DFT results

We ran DD-r²SCAN + one-dimensional multiphonon theory with HSE06 coupling on a substitutional tin impurity at the indium site adjacent to a substitutional lithium impurity at the zinc site in IGZO (InGaZnO4) (P2/m, No. 10) (cation-ordered structure, In site coordinated by 6 O, average distance 2.19 Å, total magnetic moment 1 μB for q = +1 and 0 μB for q = 0, metastable configuration for q = +1) (remark: the pair isn't bound at some charges; from an extrapolated curve; near or past the s-wave limit, so it only shows fast capture; such values missed their lab check badly, and real capture can be far faster) and found that its direct multiphonon capture cross-section at 300 K (hole capture at charge 0) is 2.1e-14 cm². We ran DD-r²SCAN + one-dimensional multiphonon theory with HSE06 coupling on an interstitial hydrogen atom adjacent to a gallium-site vacancy in monoclinic gallium oxide (gallium site having 4 oxygen neighbours, mean distance 1.84 Å, excess of spin-up over spin-down worth 1 μB at charge -1 and 0 μB at charge -2, charge -1 relaxed to a metastable form) (remark: the host also self-traps holes; from an extrapolated curve; such values missed their lab check badly, and real capture can be far faster) and found that its direct multiphonon capture cross-section at 300 K (hole capture at charge -2) is 6.7e-16 cm². We ran r²SCAN + one-dimensional multiphonon theory with HSE06 coupling on a substitutional iridium impurity at the gallium site in zincblende gallium arsenide (F-43m, No. 216) (net magnetization 2 μB (q = 0), 3 μB (q = -1)) (remark: the spin is unsure; the carrier changes its orbital on the way; from an extrapolated curve; other routes probably dominate; such values missed their lab check badly, and real capture can be far faster) and found that its direct multiphonon capture cross-section at 300 K (hole capture at charge -1) is 6e-23 cm². When Ga on Si's site next to Ga on Si's site in diamond cubic Si (Fd-3m) (net spin 1 μB at charge -1 and 0 μB at charge -2) is calculated with DD-r²SCAN + one-dimensional multiphonon theory with HSE06 coupling (remark: the pair isn't bound at some charges; other routes probably dominate; such values missed their lab check badly, and real capture can be far faster), the direct multiphonon capture cross-section at 300 K (electron capture at charge -1) is 1.5e-19 cm². When a nitrogen-site vacancy adjacent to a substitutional zinc impurity at the gallium site in wurtzite gallium nitride (net magnetization 0 μB (q = +2), 1 μB (q = +1)) is calculated with HSE06 + one-dimensional multiphonon theory (remark: one charge is never the lowest (negative U); such values missed their lab check badly, and real capture can be far faster), the direct multiphonon capture cross-section at 300 K (hole capture at charge +1) is 5.3e-18 cm², the direct multiphonon capture cross-section at 150 K (hole capture at charge +1) is 1.3e-18 cm², the direct multiphonon capture cross-section at 450 K (hole capture at charge +1) is 9.4e-18 cm², the direct multiphonon capture coefficient at 300 K (hole capture at charge +1) is 5.4e-11 cm³/s and the activation energy of the capture cross-section near 300 K (hole capture at charge +1) is 0.04 eV. We ran HISS + one-dimensional multiphonon theory with HSE06 coupling on a substitutional nitrogen impurity at the oxygen site in anatase titanium dioxide (spin-polarized, total moment 1 μB at charge state +6 and 0 μB at charge state +5, not the lowest-energy structure but a metastable one at charge state +5) (remark: it has rearranged away from the named sites; one charge is never the lowest (negative U); an unsure charge correction; the host also self-traps holes; such values missed their lab check badly, and real capture can be far faster) and found that its direct multiphonon capture cross-section at 300 K (hole capture at charge +5) is 7.1e-19 cm². We ran DD-r²SCAN + one-dimensional multiphonon theory with HSE06 coupling on a substitutional gold impurity at the zinc site in zincite (zinc oxide) (net magnetization 0 μB (q = +1), 1 μB (q = 0)) (remark: a lower electronic state was found; one vibration describes it poorly; near or past the s-wave limit, so it only shows fast capture; such values missed their lab check badly, and real capture can be far faster) and found that its direct multiphonon capture cross-section at 300 K (hole capture at charge 0) is 2.2e-14 cm². When an interstitial molybdenum atom in α-alumina (R-3c, No. 167) (net magnetization 1 μB (q = +1), 0 μB (q = 0)) is calculated with DD-r²SCAN + one-dimensional multiphonon theory with HSE06 coupling (remark: other routes probably dominate; depends on where the coupling is taken; such values missed their lab check badly, and real capture can be far faster), the direct multiphonon capture cross-section at 300 K (electron capture at charge +1) is 5.7e-20 cm². When a substitutional zinc impurity at the silicon site in 3C-silicon carbide (F-43m, No. 216) (net magnetization 1 μB (q = -1), 0 μB (q = -2)) is calculated with r²SCAN + one-dimensional multiphonon theory with HSE06 coupling (remark: from an extrapolated curve; other routes probably dominate; such values missed their lab check badly, and real capture can be far faster), the direct multiphonon capture cross-section at 300 K (hole capture at charge -2) is 2.6e-16 cm². We ran DD-r²SCAN + one-dimensional multiphonon theory with HSE06 coupling on a substitutional carbon impurity at the oxygen site in hexagonal lanthanum oxide (P-3m1, No. 164) (spin-polarized, total moment 1 μB at charge state +5 and 0 μB at charge state +4, not the lowest-energy structure but a metastable one at charge state +5) (remark: it has rearranged away from the named sites; one charge is never the lowest (negative U); an unsure charge correction; the host also self-traps holes; other routes probably dominate; the repulsion is overstated; such values missed their lab check badly, and real capture can be far faster) and found that its direct multiphonon capture cross-section at 300 K (hole capture at charge +4) is 3.7e-22 cm². We ran r²SCAN + one-dimensional multiphonon theory with HSE06 coupling on a substitutional tantalum impurity at the hafnium site adjacent to a substitutional barium impurity at the hafnium site in monoclinic hafnium oxide (P21/c, No. 14) (net magnetization 1 μB (q = -2), 2 μB (q = -3)) (remark: the spin is unsure; the pair isn't bound at some charges; one charge would lose its carrier to a band; such values missed their lab check badly, and real capture can be far faster) and found that its direct multiphonon capture cross-section at 300 K (electron capture at charge -2) is 9.9e-24 cm². When interstitial N in C (Fd-3m) (net spin 1 μB at charge 0 and 0 μB at charge -1) is calculated with r²SCAN + one-dimensional multiphonon theory with HSE06 coupling (remark: other routes probably dominate; such values missed their lab check badly, and real capture can be far faster), the direct multiphonon capture cross-section at 300 K (electron capture at charge 0) is 6.7e-23 cm².